DFT results

## bare C54-TiSi2(001), Zr atom (in C9H17N2Zr; bonded to 2 N and 5 C, and to 2 Si and Ti of the surface) of reacted ZrCp(NMe2)3 (split into C9H17N2Zr (on Si and Ti) and C2H6N (on Ti)), coverage 0.64 per nm²
r2SCAN+rVV10 results
remark: the thin slab distorts; the surface is metastable, as it has a lower form; other products may be lower
shortest Zr-N bond distance: 2.15 Å
maximum bond distance r_max(Zr–N): 2.34 Å
shortest Zr-C bond distance: 2.51 Å
maximum bond distance r_max(Zr–C): 2.67 Å
minimum Zr–Si bond distance to the substrate: 2.82 Å
d_max(Zr–Si_surf): 2.87 Å